First-principles data

Compound; Symmetry; Functional; Remark; Result
Cs2PdH6; Fm-3m; r2SCAN shifted to the HSE06 gap; -; "long-wavelength index of refraction 1.75; ε∞ 3.05; index of refraction n for 589 nm light 1.80; Abbe coefficient 20; threshold energy for direct absorption of 1 per micrometer 4.39 eV; calculated excess of the optical onset over the energy gap 0.00 eV"
BaAsSe2F; P-1; r2SCAN+rVV10; -; "convex hull distance ΔE_hull 0.0 meV per atom; cohesive energy per atom 4.17 eV per atom; theoretical density 4.98 g/cm^3"
Cu3Bi2Ca2Sr2O10; I4/mmm; r2SCAN+U; -; electronic density of states at the Fermi level N(EF) 0.11 per eV per atom
Ho3Ni6Al2; Im-3m; DFT-r2SCAN; -; "interband imaginary permittivity ε″ at 3 eV 9.7; interband imaginary permittivity ε″ at 5 eV 6.3"
AlCu5; P-62m; DFT-r2SCAN; -; "bare intraband plasma frequency ħω_p 8.05 eV; smallest eigenvalue of the unscreened plasma frequency tensor 7.63 eV; energy of the lowest plasmon mode 13.95 eV; plasmonic quality factor −ε1/ε2 at 633 nm 2.1; percentage of solar radiation absorbed by an opaque slab 22 %; T_vis of a 10 nm film 37 %"
BaSe2; C2/c; r2SCAN + SOC; -; "valence-band spin splitting 0.00 meV; valence-band spin-splitting coefficient α 0.00 eV Å; spin-splitting energy ΔE (CB) 0.00 meV; conduction band spin splitting parameter αc 0.00 eV Å"
Al3RuTi2; P63/mmc; DFT-r2SCAN; -; average volume per atom 15 Å^3/atom
TaNb2Ru5B2; P4/mbm; DFT-r2SCAN; -; "tantalum 5d occupation number per atom 3.7; barycentre of the filled part of the Ta 5d band referenced to the Fermi energy -3.54 eV; niobium 4d occupation number per atom 3.9; barycentre of the filled part of the Nb 4d band referenced to the Fermi energy -2.94 eV; ruthenium 4d occupation number per atom 7.2; barycentre of the filled part of the Ru 4d band referenced to the Fermi energy -3.34 eV"
Cs2GeB4S9; C2; r2SCAN+rVV10; -; conduction-band effective mass 1.20 mₑ
Mg2IrH7; R-3m; DFT-r2SCAN; -; "m* of holes parallel to the (001) plane 2.5 mₑ; c-axis hole effective mass 1.6 mₑ"
Ag2PdMg4; R-3m; DFT-r2SCAN; -; "plasma energy 6.10 eV; RMS Fermi velocity 8.62 ×10⁵ m/s; product of electrical resistivity ρ and carrier mean free path λ 12.1 ×10⁻¹⁶ Ω m²; ωp,min 5.25 eV; largest intraband plasma frequency 6.48 eV; resistivity–mean free path product along the best axis 11.3 ×10⁻¹⁶ Ω m²"
(PCl4)(Cl3); P-421m; r2SCAN+rVV10; -; average volume per atom 29 Å^3/atom
AlCuLaSrO5; Pbcm; r2SCAN shifted to the HSE06 gap; -; "long-wavelength index of refraction 2.01; ε∞ 4.03; index of refraction n for 589 nm light 2.10; long-wavelength birefringence 0.289; birefringence at a wavelength of 589 nm 0.388; Abbe coefficient 13"
Ac3CeK4S8; R-3m; r2SCAN+rVV10; -; "potassium 3p occupation number per atom 6.0; VBM-referenced center of mass of the occupied K 3p partial DOS -14.26 eV; cerium 5d occupation number per atom 1.7; cerium 4f occupation number per atom 1.2; VBM-referenced center of mass of the occupied Ce 4f partial DOS -0.26 eV; actinium 6d occupation number per atom 1.8"
Sn5Ti3S12; Pm; r2SCAN+rVV10; -; "elastic constant C11 42.0 GPa; elastic constant C12 25.2 GPa; elastic constant C13 23.5 GPa; elastic constant C22 114 GPa; elastic constant C23 18.2 GPa; elastic constant C33 48.3 GPa"
NiTa4As; I422; DFT-r2SCAN; -; worst-axis resistivity scaling figure of merit ρ0 × λ 27.2 ×10⁻¹⁶ Ω m²
Sr2GeS4; Ama2; r2SCAN+rVV10; -; "germanium 4s occupation number per atom 1.2; VBM-referenced center of mass of the occupied Ge 4s partial DOS -9.45 eV; germanium 4p occupation number per atom 2.2; sulfur 3p occupation number per atom 5.0; VBM-referenced center of mass of the occupied S 3p partial DOS -1.52 eV"
KYP2O7; Cmcm; DFT-r2SCAN; -; "hole effective mass along the a axis 2.4 mₑ; b-axis hole effective mass 2.5 mₑ; c-axis hole effective mass 22 mₑ"
Sn2Al3AuCa3; P-62m; DFT-r2SCAN; -; worst-axis resistivity scaling figure of merit ρ0 × λ 51.0 ×10⁻¹⁶ Ω m²
Sr3MnSn2O9; P-3m1; r2SCAN+U; -; average spin moment ms per Mn site including the moments it induces 3 μ_B
Au2AgO4; I41/a; DFT-HSE06; -; calculated energy gap 1.3 eV
Sn6Mn6Dy; P6/mmm; DFT-r2SCAN; 4f levels left out; calculated band gap including spin-orbit coupling 0.00 eV
K2H2Se; C2/c; DFT-r2SCAN; -; "average K Bader charge 0.79 e; average H Bader charge -0.03 e; average Se Bader charge -1.52 e"
Sn2ZnZr8; C2/m; DFT-r2SCAN; -; "Zr–Zr nearest-neighbor distance 3.01 Å; minimum Zr–Sn interatomic distance 3.03 Å; minimum Zr–Zn interatomic distance 3.08 Å"